Relaxed structures from a DFT study of Mn on Ga's site next to Sc on Ga's site in GaN (P63mc)

They can include metastable forms, forms that only their symmetry keeps from distorting, and reference structures, such as a clean host or a free molecule. Many lattices were held, and may come from another functional. Learned potentials proposed many of the starting structures, and made any amorphous part.

A supercell with the defect (76 Ga, 1 Mn, 78 N and 1 Sc atoms, charge +1, net moment 3 μB), relaxed in HSE06:
156
Lattice="11.1438 -2.7574 5.1846 -1.592 -8.2721 10.3692 6.3679 -5.5148 -10.3692" pbc="T T T"
N 7.951 -6.446 -8.416
Ga 6.361 -7.359 -7.775
N 6.359 -7.353 -5.819
N 12.736 -7.352 -5.817
N 9.548 -7.35 -5.821
N 4.775 -4.598 -5.827
Ga 6.365 -9.192 -5.19
Ga 4.768 -6.431 -5.187
Ga 7.954 -6.434 -5.185
Ga 11.143 -6.436 -5.183
N 6.374 -9.192 -3.225
N 9.555 -9.175 -3.228
N 12.727 -9.194 -3.22
N 15.914 -9.195 -3.229
N 4.772 -6.434 -3.235
N 7.955 -6.429 -3.228
N 11.143 -6.43 -3.225
N 3.206 -3.675 -3.235
N 6.371 -3.673 -3.237
Ga 4.781 -10.113 -2.595
Ga 7.97 -10.101 -2.628
Ga 11.135 -10.109 -2.622
Ga 14.324 -10.112 -2.592
Ga 12.738 -7.351 -2.601
Ga 15.917 -7.356 -2.595
Ga 6.362 -7.349 -2.603
Ga 9.548 -7.332 -2.597
Ga 4.788 -4.594 -2.593
Ga 7.961 -4.584 -2.603
N 6.357 -7.35 -0.65
N 7.957 -4.574 -0.652
N 11.146 -4.579 -0.652
N 6.375 -12.861 -0.639
N 4.801 -10.11 -0.637
N 8.019 -10.105 -0.619
N 11.09 -10.127 -0.608
N 14.304 -10.112 -0.635
N 3.18 -7.356 -0.641
N 12.738 -7.357 -0.648
N 9.538 -7.349 -0.617
N 4.777 -4.594 -0.639
N 3.181 -1.841 -0.641
Ga 4.779 -11.951 0.003
Ga 7.971 -11.987 0.013
Ga 11.142 -12 0.017
Ga 14.328 -11.954 0.002
Ga 3.191 -9.191 0.001
Ga 6.36 -9.163 0.012
Mn 9.558 -9.228 -0.046
Ga 12.744 -9.171 0.016
Ga 4.763 -6.427 0
Ga 7.92 -6.397 -0.021
Ga 11.173 -6.404 -0.021
Ga 14.335 -6.43 -0.003
Ga 3.184 -3.678 0.002
Ga 6.363 -3.668 0
Ga 1.592 -0.923 0
N 9.563 -9.376 1.802
N 1.582 -6.435 1.949
N 7.871 -6.381 1.919
N 11.23 -6.382 1.917
N 9.546 -14.715 1.954
N 4.775 -11.951 1.954
N 7.948 -11.992 1.954
N 11.161 -11.999 1.957
N 14.333 -11.953 1.956
N 3.186 -9.193 1.953
N 6.375 -9.191 1.954
N 12.732 -9.194 1.956
N 4.749 -6.434 1.952
N 3.178 -3.679 1.956
N 6.352 -3.661 1.953
N 9.554 -3.681 1.953
Sc 9.551 -7.379 2.518
Ga 6.35 -12.891 2.596
Ga 9.552 -12.891 2.6
Ga 12.758 -12.895 2.599
Ga 7.927 -10.176 2.58
Ga 11.183 -10.183 2.584
Ga 4.77 -10.115 2.593
Ga 14.335 -10.116 2.593
Ga 3.168 -7.354 2.592
Ga 6.333 -7.34 2.594
Ga 12.769 -7.342 2.594
Ga 1.589 -4.599 2.593
Ga 4.77 -4.594 2.591
Ga 7.94 -4.568 2.592
Ga 11.166 -4.569 2.59
Ga 3.178 -1.844 2.592
Ga 6.363 -1.835 2.596
N 14.334 -15.625 4.547
N 6.366 -12.87 4.546
N 9.555 -12.87 4.548
N 12.748 -12.872 4.548
N 1.592 -10.11 4.543
N 4.778 -10.111 4.542
N 7.967 -10.11 4.524
N 11.138 -10.114 4.527
N 3.181 -7.353 4.549
N 6.364 -7.351 4.546
N 12.736 -7.355 4.544
N 4.774 -4.596 4.55
N 7.957 -4.593 4.548
N 11.145 -4.595 4.544
N 9.551 -7.361 4.587
N 1.592 -4.594 4.551
Ga 12.741 -14.71 5.186
Ga 7.961 -11.953 5.179
Ga 11.15 -11.955 5.183
Ga 4.774 -11.949 5.181
Ga 3.185 -9.192 5.182
Ga 6.369 -9.191 5.177
Ga 9.552 -9.2 5.202
Ga 12.733 -9.192 5.18
Ga 1.593 -6.432 5.184
Ga 4.771 -6.434 5.184
Ga 7.956 -6.431 5.194
Ga 11.147 -6.432 5.195
Ga 3.184 -3.671 5.173
Ga 6.366 -3.676 5.184
Ga 9.553 -3.677 5.184
N 12.735 -14.708 7.137
N 7.961 -11.944 7.128
N 11.149 -11.947 7.132
N 3.187 -9.189 7.135
N 6.37 -9.191 7.131
N 9.55 -9.199 7.146
N 1.6 -6.423 7.148
N 4.774 -6.431 7.147
N 7.954 -6.433 7.146
N 11.143 -6.436 7.146
Ga 9.554 -12.856 7.766
Ga 12.736 -12.869 7.773
Ga 1.597 -10.109 7.774
Ga 4.778 -10.109 7.771
Ga 7.957 -10.111 7.779
Ga 11.142 -10.112 7.78
Ga 3.185 -7.359 7.775
Ga 6.369 -7.357 7.775
Ga 9.55 -7.355 7.772
Ga 0.005 -7.343 7.775
N 4.776 -10.107 9.726
N 7.961 -10.108 9.73
N 11.146 -10.105 9.733
N 3.185 -7.366 9.731
N 6.368 -7.356 9.73
N 9.55 -7.351 9.73
Ga 7.961 -11.944 10.367
Ga 11.15 -11.941 10.368
Ga 3.182 -9.208 10.37
Ga 6.37 -9.2 10.37
Ga 9.552 -9.189 10.368
N 11.161 -11.928 12.321
N 6.373 -9.206 12.324
N 9.555 -9.19 12.324
Ga 7.966 -10.116 12.961
